DFT results

r²SCAN gives the C_O-C_Si associate in alpha-quartz silicon dioxide (space group P3_221) (charge 0, atom: Si with 3 O at 1.62 to 1.64 Å and 1 C at 1.88 Å, 1.3 Å from the defect) a ground-state partial charge on silicon from Bader analysis of 3.13 e and a Bader charge difference Δq of Si (defective minus pristine crystal) of -0.10 e.
r²SCAN predicts that the B_Si-N_O associate in sinoite (disilicon dinitride oxide) (charge state +2) (remark: the ground state's spin is unsure; the vacancy's electrons may be shared out unevenly) has a Si Bader charge averaged over 3 atoms located 3.2 Å from the center of the defect of 3.12 e, a net atomic charge from Bader analysis for one O atom 3.3 Å from the center of the defect of -1.62 e, a net atomic charge from Bader analysis for one Si atom 3.4 Å from the center of the defect of 3.13 e, a net atomic charge from Bader analysis for one N atom 3.4 Å from the center of the defect of -2.31 e, a N Bader charge averaged over 2 atoms located 3.5 Å from the center of the defect of -2.28 e and a net atomic charge from Bader analysis for one N atom 3.8 Å from the center of the defect of -2.28 e.
r²SCAN predicts that the Al_Si-Vac_N associate in beta-silicon nitride (charge +2, on the N site with 3 Si at 1.73 Å, atom: Si with 3 N at 1.66 Å, 2.4 Å from the defect) has a ground-state partial charge on silicon from Bader analysis of 2.96 e and a Bader charge difference Δq of Si (defective minus pristine crystal) of -0.12 e.
r2SCAN on r2SCAN+rVV10 geometries gives a Si atom (bonded to 2 N and 2 C) of intact adsorbed SiMe2(NMe2)2 on bare CoSi2(111), ending in a Si-Co-Si trilayer (coverage 0.91 per nm²) a Bader effective charge of silicon in the ground state of 2.87 e.
r2SCAN on r2SCAN+rVV10 geometries predicts that a surface Si atom (bonded to 2 Si and 4 Ti, and to As of the adsorbate; 0.1 Å above the adsorbate-free surface's top heavy atom) beside reacted AsH3 (split into AsH2 (on Si and Ti) and H (on Si and Ti)) on pristine (001) facet of C54-type TiSi2 (coverage 0.64 × 10¹⁴ cm⁻²) (remark: the thin slab distorts; the surface is metastable, as it has a lower form; other products may be lower) has a Bader effective charge of silicon in the ground state of -0.20 e and an atoms-in-molecules (AIM) charge on Si with the core vacancy present and its charge counted of -0.87 e.
r2SCAN on r2SCAN+rVV10 geometries gives a surface Si atom (bonded to H and 2 C, and to O of the adsorbate; 0.3 Å above the adsorbate-free surface's top heavy atom) beside adsorbed atomic O on Si-terminated (0001) surface of 4H-SiC with one hydrogen atom adsorbed on each terminal Si (coverage 1.02 × 10¹⁴ cm⁻²) (remark: at best metastable, as a reacted form is lower; a bond of the surface opens) a Bader effective charge of silicon in the ground state of 2.86 e and an atoms-in-molecules (AIM) charge on Si with the core vacancy present and its charge counted of 2.24 e.
r2SCAN on r2SCAN+rVV10 geometries gives a surface Si atom (bonded to H and 2 Si, and to P of the adsorbate; level with the adsorbate-free surface's top heavy atom) beside reacted PCl3 (split into Cl2P (on Si) and Cl (on Si)) on Si(100)-(2×1) with two H atoms per dimer, one at each end (coverage 0.85 × 10¹⁴ cm⁻²) (remark: other products may be lower) a Bader effective charge of silicon in the ground state of 0.96 e and an atoms-in-molecules (AIM) charge on Si with the core vacancy present and its charge counted of -0.37 e.
r2SCAN on r2SCAN+rVV10 geometries gives a surface Si atom (bonded to 4 Ni and Si, and to Al of the adsorbate; 0.2 Å above the adsorbate-free surface's top heavy atom) beside reacted AlMe2(OiPr) (split into C4H10AlO (on Ni and Si) and CH3 (on Si)) on pristine (010) facet of Pnma NiSi (smallest lattice constant b) (coverage 0.44 × 10¹⁴ cm⁻²) (remark: the thin slab distorts; the surface is metastable, as it has a lower form; other products may be lower) a Bader effective charge of silicon in the ground state of -0.25 e and an atoms-in-molecules (AIM) charge on Si with the core vacancy present and its charge counted of -0.86 e.